Simulation summary

borophosphosilicate glass with three B and two P to 14 Si (modelled as Si28B6P4O75), reaction Si-O + NH3 → Si-NH2 + H-O of one molecule with one Si-O bond, lowest found in a search over such bonds; rev-vdW-DF2 on r2SCAN+rVV10 geometries (remark: barely checked against measurements; the glass is a bond-switching model; probably about 0.2 eV too low, to judge by coupled cluster on molecules); transition-state energy (relative to the free gas and the empty glass): 0.08 eV
clean ruthenium (0001) surface, reaction [C6H5N]H* + Ta(NMe2)5 → [C6H5N]Ta(NMe2)4* + HNMe2 (Ta(NMe2)5 = pentakis(dimethylamido)tantalum) at a full inhibitor layer of aniline (bound by aniline → C6H6N* + ½ H2; 1.9 per nm²), less one molecule per cell,, simulation cell cross-section 1.57 nm²; optB88-vdW//r2SCAN+rVV10 (remark: not checked against measurements); transition-state energy (relative to the separated reactants): -0.08 eV; activation barrier (from the adsorbed state): 1.29 eV; reaction energy (from the separated reactants to the adsorbed products): -0.89 eV; reaction energy (from the separated reactants to the separated products): -0.88 eV
bare W(110), reaction HfCp(NMe2)3 → Hf(C5H5)(NMe2)2* + NMe2* (HfCp(NMe2)3 = (cyclopentadienyl)tris(dimethylamido)hafnium) at a full inhibitor layer of isopropanol (bound by iPrOH → C3H7O* + ½ H2; 4.0 per nm²), 1.48 nm² cell; rev-vdW-DF2//r2SCAN+rVV10 (remark: not checked against measurements); transition-state energy (relative to the separated reactants): 2.62 eV; activation barrier (from the adsorbed state): 3.29 eV; shift of the transition-state energy by the inhibitor (inhibited less uninhibited surface, each at its best site): 5.00 eV
pristine TiN(100), reaction Ru(dmbd)(CO)3 → Ru(CO)3* + dmbd* (Ru(dmbd)(CO)3 = tricarbonyl(2,3-dimethylbutadiene)ruthenium) at a full inhibitor layer of butanethiol (bound by BuSH → C4H9S* + ½ H2; 5.6 per nm²), simulation cell cross-section 1.78 nm²; optB88-vdW//r2SCAN+rVV10 (remark: not checked against measurements; from a constrained structure, not a true saddle; the inhibitors move aside, over an unknown barrier; the reference layer relaxed to a lower form); transition-state energy (relative to the separated reactants): 5.90 eV; shift of the transition-state energy by the inhibitor (inhibited less uninhibited surface, each at its best site): 6.82 eV
amorphous Si2N2O, reaction Si-N + NH3 → Si-NH2 + H-N of one molecule with one Si-N bond, at one 1.79 Å bond picked for a low transition state, with the attacked Si bonded to 4 N, and the leaving N to 3 Si at angles of 93° and 156° to the bond; r2SCAN+rVV10 (remark: barely checked against measurements; a learned potential made the glass; probably about 0.2 eV too low, to judge by coupled cluster on molecules); transition-state energy (relative to the free gas and the empty glass): 0.04 eV; activation barrier (from the molecule's lowest state beside the bond): 0.45 eV
clean molybdenum (110) surface, reaction Mo(CO)6 → Mo(CO)5* + CO* at a full inhibitor layer of butanethiol (bound by BuSH → C4H9S* + ½ H2; 5.9 per nm²), less one molecule per cell,, simulation cell cross-section 1.54 nm²; r2SCAN+rVV10 (remark: not checked against measurements; a higher saddle may lie on the way; from a constrained structure, not a true saddle; the inhibitors move aside, over an unknown barrier); transition-state energy (relative to the separated reactants): -1.60 eV; shift of the transition-state energy by the inhibitor (inhibited less uninhibited surface, each at its best site): 3.71 eV
amorphous Al2O3 with 7.2 OH per nm², reaction Mo(CO)6 → Mo(CO)5* + CO at a full inhibitor layer of HCOOH (bound by HCOOH + OH* → CHO2* + H2O; 4.5 per nm²), less one molecule per cell,, 1.11 nm² cell; ωB97M-V//r2SCAN+rVV10 (remark: not checked against measurements; one patch of a glass that a learned potential made; the slab has a lower form); transition-state energy (relative to the separated reactants): 0.58 eV; activation barrier (from the adsorbed state): 1.32 eV; reaction energy (from the separated reactants to the adsorbed products): 0.47 eV; reaction energy (from the separated reactants to the separated products): 0.65 eV
model native oxide of W: a-WO<sub>3</sub>, 4.1 OH nm⁻², reaction Hf(NMe2)4 → HfC8H24N4(H2)* (in which the surface's O-H bond parts, with what it took from the surface in brackets; Hf(NMe2)4 = tetrakis(dimethylamido)hafnium) at a full inhibitor layer of (dimethylamino)trimethylsilane (bound by SiMe3(NMe2) + H* → SiC3H9* + C2H7N; 2.7 per nm²), less one molecule per cell,, simulation cell cross-section 1.46 nm²; optB88-vdW//r2SCAN+rVV10 (remark: not checked against measurements; an unconfirmed saddle; one patch of a glass that a learned potential made); transition-state energy (relative to the separated reactants): -0.03 eV; activation barrier (from the adsorbed state): 1.00 eV
amorphous SiO2 with 4.1 OH per nm², reaction O-H* + HfCl4 → O-HfCl3* + HCl at a full inhibitor layer of 2,2,6,6-tetramethyl-3,5-heptanedione (enol) (bound by Hthd + OH* → C11H19O2* + H2O; 1.4 per nm²), 1.45 nm² cell; ωB97M-V//r2SCAN+rVV10 (remark: not checked against measurements; a higher saddle may lie on the way; an unconfirmed saddle; one patch of a glass that a learned potential made; the reference layer relaxed to a lower form; the slab has a lower form); transition-state energy (relative to the separated reactants): -0.57 eV; activation barrier (from the adsorbed state): 0.55 eV; shift of the transition-state energy by the inhibitor (inhibited less uninhibited surface, each at its best site): 0.14 eV
a-HfO<sub>2</sub> with an OH site density of 6.7 sites/nm², reaction [C4H10O3Si]H* + HfCp(NMe2)3 → [C4H10O3Si]Hf(C5H5)(NMe2)2* + HNMe2 (HfCp(NMe2)3 = (cyclopentadienyl)tris(dimethylamido)hafnium) at a full inhibitor layer of butyltrihydroxysilane (bound by Si(nBu)(OH)3 + OH* → SiC4H11O3* + H2O; 4.2 per nm²), less one molecule per cell,, simulation cell cross-section 1.19 nm²; optB88-vdW//r2SCAN+rVV10 (remark: not checked against measurements; an unconfirmed saddle; one patch of a glass that a learned potential made; the reference layer relaxed to a lower form); transition-state energy (relative to the separated reactants): -0.99 eV; activation barrier (from the adsorbed state): 0.15 eV
H-passivated Si(100)-2×1 with each dimer atom bonded to one H, reaction Si-H* + HfCl4 → Si-Cl* + HfHCl3 at a full inhibitor layer of butylphosphonic acid (bound by BuPO3H2 + H* → PC4H10O3* + H2; 5.1 per nm²), less one molecule per cell,, simulation cell cross-section 1.18 nm²; rev-vdW-DF2//r2SCAN+rVV10 (remark: not checked against measurements); transition-state energy (relative to the separated reactants): 1.06 eV; activation barrier (from the adsorbed state): 1.87 eV; shift of the transition-state energy by the inhibitor (inhibited less uninhibited surface, each at its best site): 0.37 eV; reaction energy (from the separated reactants to the adsorbed products): 0.67 eV; reaction energy (from the separated reactants to the separated products): 1.23 eV
InGaZnO<sub>4</sub> in non-crystalline form, reaction Ga-O + H2 → Ga-H + H-O of one molecule with one Ga-O bond, at one 2.11 Å bond picked as typical, with the attacked Ga bonded to 5 O, and the leaving O to 1 Zn, 2 In and 1 Ga at angles of 98°, 110° and 139° to the bond; PBE0-D3(BJ) on r2SCAN+rVV10 geometries (remark: barely checked against measurements; a learned potential made the glass; other bonds change too; probably about 0.2 eV too low, to judge by coupled cluster on molecules; the search is unsure in glasses with a metal; reducing the cations instead may be far more favourable); transition-state energy (relative to the free gas and the empty glass): 2.12 eV; activation barrier (from the molecule's lowest state beside the bond): 1.81 eV
clean cobalt (0001) surface, reaction Ru(EtCp)2 → C14H17Ru* + H* (by C-H scission; Ru(EtCp)2 = bis(ethylcyclopentadienyl)ruthenium), simulation cell cross-section 0.84 nm²; RPBE//r2SCAN+rVV10 (remark: r2SCAN+rVV10 missed its lab check on barriers; crowded by its periodic images; the saddle may be that of another motion); transition-state energy (relative to the separated reactants): 2.09 eV
amorphous MoO<sub>3</sub>, OH coverage 4.1 nm⁻² (native MoOx model), reaction O-H* + Hf(NMe2)4 → O-Hf(NMe2)3* + HNMe2 (Hf(NMe2)4 = tetrakis(dimethylamido)hafnium) at a full inhibitor layer of ethanol (bound by EtOH + OH* → C2H5O* + H2O; 3.4 per nm²), less one molecule per cell,, simulation cell cross-section 1.46 nm²; r2SCAN+rVV10 (remark: not checked against measurements; a structure isn't fully relaxed; from a constrained structure, not a true saddle; may be too low, as electrons probably enter the slab's coarsely sampled conduction band; one patch of a glass that a learned potential made; the true top may be higher); transition-state energy (relative to the separated reactants): -2.13 eV; activation barrier (from the adsorbed state): 0.09 eV
Cu<sub>2</sub>O(100) with a bridging OH density of 5.6 nm⁻², as a model of the native oxide on Cu, reaction [C4H12NSi]* + Ru(tmm)(CO)3 → [C4H12NSi]Ru(tmm)(CO)2* + CO (Ru(tmm)(CO)3 = tricarbonyl(trimethylenemethane)ruthenium) at a full inhibitor layer of bis(dimethylamino)dimethylsilane (bound by SiMe2(NMe2)2 + H* → SiC4H12N* + C2H7N; 1.4 per nm²), less one molecule per cell,, simulation cell cross-section 1.43 nm²; optB88-vdW//r2SCAN+rVV10 (remark: not checked against measurements; an unconfirmed saddle); transition-state energy (relative to the separated reactants): 1.35 eV; activation barrier (from the adsorbed state): 2.17 eV
hydroxylated ZrO<sub>2</sub>(-111) in the monoclinic phase, with 4.5 bridging OH/nm², reaction [C4H10O3P]H* + HfCl4 → [C4H10O3P]HfCl3* + HCl at a full inhibitor layer of butylphosphonic acid (bound by BuPO3H2 + OH* → PC4H10O3* + H2O; 4.5 per nm²), simulation cell cross-section 1.33 nm²; ωB97M-V//r2SCAN+rVV10 (remark: not checked against measurements; an unconfirmed saddle; the reference layer relaxed to a lower form); transition-state energy (relative to the separated reactants): 0.06 eV; activation barrier (from the adsorbed state): 1.65 eV
disordered RuO<sub>2</sub>/Ru(0001) with 3.8 OH nm⁻², a stand-in for ruthenium's native oxide, reaction O-H* + HfCl4 → O-HfCl3* + HCl at a full inhibitor layer of acetylacetone (enol) (bound by Hacac + OH* → C5H7O2* + H2O; 2.5 per nm²), less one molecule per cell,, simulation cell cross-section 1.57 nm²; r2SCAN+rVV10 (remark: not checked against measurements; an unconfirmed saddle; one patch of a glass that a learned potential made); transition-state energy (relative to the separated reactants): -1.90 eV; activation barrier (from the adsorbed state): 0.29 eV; shift of the transition-state energy by the inhibitor (inhibited less uninhibited surface, each at its best site): -0.55 eV
non-crystalline Si<sub>3</sub>N<sub>4</sub> with 4.3 surface NH<sub>2</sub> and 4.3 surface NH per square nanometer, reaction [C2H3O2]* + Mo(NtBu)2(NMe2)2 → NMe2* + [C2H3O2]Mo(NtBu)2(NMe2) (Mo(NtBu)2(NMe2)2 = bis(tert-butylimido)bis(dimethylamido)molybdenum) at a full inhibitor layer of acetic acid (bound by AcOH + NH2* → C2H3O2* + NH3; 4.3 per nm²), simulation cell cross-section 1.16 nm²; r2SCAN+rVV10 (remark: not checked against measurements; an unconfirmed saddle; its edge-sharing tetrahedra may be unusually reactive; one patch of a glass that a learned potential made; other bonds change too; the slab has a lower form); transition-state energy (relative to the separated reactants): 1.35 eV
organosilicate glass (SiCOH) in porous form (methyl:Si = 2:3, cell formula Si<sub>27</sub>C<sub>18</sub>O<sub>45</sub>H<sub>54</sub>), reaction Si-CH3 + HCl → Si-Cl + CH4 of one molecule with one Si-CH3 bond, single typical site: bond length 1.84 Å, Si under attack with 3 O and 1 C neighbors, departing C with 3 H and 1 Si neighbors and angles to the bond of 111°, 111° and 112°; r2SCAN on r2SCAN+rVV10 geometries (remark: barely checked against measurements; the glass is a bond-switching model; probably about 0.2 eV too low, to judge by coupled cluster on molecules); transition-state energy (relative to the free gas and the empty glass): 1.83 eV; activation barrier (from the molecule's lowest state beside the bond): 1.98 eV
a-Ta<sub>2</sub>O<sub>5</sub> with an OH site density of 4.7 sites/nm², reaction O-H* + HfCl4 → O-HfCl3* + HCl at a full inhibitor layer of butanethiol (bound by BuSH + OH* → C4H9S* + H2O; 3.1 per nm²), simulation cell cross-section 1.27 nm²; HSE06-D3(BJ)//r2SCAN+rVV10 (remark: not checked against measurements; an unconfirmed saddle; one patch of a glass that a learned potential made; the slab has a lower form); transition-state energy (relative to the separated reactants): -0.75 eV; activation barrier (from the adsorbed state): 0.92 eV; shift of the transition-state energy by the inhibitor (inhibited less uninhibited surface, each at its best site): 0.81 eV
vicinal 4H-SiC(0001) surface with bilayer steps and H termination, reaction SiH2(g) + H* → SiH3* (insertion in a surface bond) at a surface C atom at a step's edge, periodic surface cell, 2.62 nm²; rev-vdW-DF2//r2SCAN+rVV10 (remark: not checked against measurements; a barrierless path may exist; a structure isn't fully relaxed); transition-state energy (relative to the separated reactants): 0.34 eV
amorphous HfSiO4, reaction Hf-O + H2O → Hf-OH + H-O of one molecule with one Hf-O bond, at one 2.24 Å bond picked as typical, with the attacked Hf bonded to 6 O, and the leaving O to 1 Si and 2 Hf at angles of 104° and 127° to the bond; r2SCAN on r2SCAN+rVV10 geometries (remark: barely checked against measurements; a learned potential made the glass; other bonds change too; probably about 0.2 eV too low, to judge by coupled cluster on molecules; the search is unsure in glasses with a metal; the attacked bond doesn't fully break); transition-state energy (relative to the free gas and the empty glass): 0.49 eV
clean copper (111) surface, reaction Hf(NMe2)4 → C8H23HfN4* + H* (by C-H scission; Hf(NMe2)4 = tetrakis(dimethylamido)hafnium) at a full inhibitor layer of 1-octanethiol (bound by OctSH → C8H17S* + ½ H2; 6.1 per nm²), simulation cell cross-section 1.48 nm²; rev-vdW-DF2//r2SCAN+rVV10 (remark: not checked against measurements; a structure isn't fully relaxed; a surface atom is drawn up, over an unknown barrier; from a constrained structure, not a true saddle; its electronic state is in doubt); transition-state energy (relative to the separated reactants): 3.97 eV; activation barrier (from the adsorbed state): 4.42 eV
phosphosilicate glass (PSG) with P:Si = 1:8 (Si<sub>32</sub>P<sub>4</sub>O<sub>74</sub> model), reaction Si-O + HBr → Si-Br + H-O of one molecule with one Si-O bond, attack at the Si of one SiO4 unit, 1.62 Å bond taken as typical, leaving O shared by 2 Si with a bridging angle of 148°; rev-vdW-DF2 on r2SCAN+rVV10 geometries (remark: barely checked against measurements; the glass is a bond-switching model; probably about 0.2 eV too low, to judge by coupled cluster on molecules); transition-state energy (relative to the free gas and the empty glass): 1.85 eV; activation barrier (from the molecule's lowest state beside the bond): 0.85 eV
borosilicate glass with a 4:15 molar ratio of boron to silicon (model composition Si<sub>30</sub>B<sub>8</sub>O<sub>72</sub>), reaction Si-O + HF → Si-F + H-O of one molecule with one Si-O bond, one site selected for a low-lying product, d(Si–O) = 1.63 Å, ∠Si–O–B = 137°, attacked Si with 4 O neighbors, leaving O with 1 B and 1 Si; PBE0-D3(BJ) on r2SCAN+rVV10 geometries (remark: barely checked against measurements; the glass is a bond-switching model; probably about 0.2 eV too low, to judge by coupled cluster on molecules); transition-state energy (relative to the free gas and the empty glass): 0.72 eV; activation barrier (from the molecule's lowest state beside the bond): 0.87 eV
amorphous TiO2 with 4.1 OH per nm², reaction O-H* + MoO2Cl2 → O-MoO2Cl* + HCl at a full inhibitor layer of acetylacetone (enol) (bound by Hacac + OH* → C5H7O2* + H2O; 2.0 per nm²), less one molecule per cell,, 1.46 nm² cell; rev-vdW-DF2//r2SCAN+rVV10 (remark: not checked against measurements; from a constrained structure, not a true saddle; one patch of a glass that a learned potential made); transition-state energy (relative to the separated reactants): -0.24 eV; activation barrier (from the adsorbed state): 0.65 eV; shift of the transition-state energy by the inhibitor (inhibited less uninhibited surface, each at its best site): 0.38 eV
amorphous SiCN:H with a hydrogen content of 39 at.% (simulation cell Si<sub>36</sub>N<sub>22</sub>C<sub>28</sub>H<sub>54</sub>), reaction Si-CH3 + HF → Si-F + CH4 of one molecule with one Si-CH3 bond, single typical site: bond length 1.86 Å, Si under attack with 3 N and 1 C neighbors, departing C with 3 H and 1 Si neighbors and angles to the bond of 109°, 112° and 113°; PBE0-D3(BJ) on r2SCAN+rVV10 geometries (remark: barely checked against measurements; the glass is a bond-switching model; probably about 0.2 eV too low, to judge by coupled cluster on molecules); transition-state energy (relative to the free gas and the empty glass): 1.54 eV; activation barrier (from the molecule's lowest state beside the bond): 1.97 eV
bare C54-TiSi2(001), reaction [C4H9O3P]H* + Hf(NMe2)4 → [C4H9O3P]Hf(NMe2)3* + HNMe2 (Hf(NMe2)4 = tetrakis(dimethylamido)hafnium) at a full inhibitor layer of butylphosphonic acid (bound by BuPO3H2 → PC4H10O3* + H*; 3.8 per nm²), less one molecule per cell,, 1.57 nm² cell; rev-vdW-DF2//r2SCAN+rVV10 (remark: not checked against measurements; from a constrained structure, not a true saddle; the slab has a lower form; the true top may be higher); transition-state energy (relative to the separated reactants): -0.32 eV; activation barrier (from the adsorbed state): 0.50 eV
hydrogenated amorphous silicon nitride (SiN:H) with 20% H (modelled as Si44N62H26), reaction Si-H + H2O → Si-OH + H2 of one molecule with one Si-H bond, at one 1.48 Å bond picked for a low product, with the attacked Si bonded to 1 H and 3 N, and the leaving H to 1 Si; PBE0-D3(BJ) on r2SCAN+rVV10 geometries (remark: barely checked against measurements; the glass is a bond-switching model; probably about 0.2 eV too low, to judge by coupled cluster on molecules); transition-state energy (relative to the free gas and the empty glass): 1.31 eV; activation barrier (from the molecule's lowest state beside the bond): 1.98 eV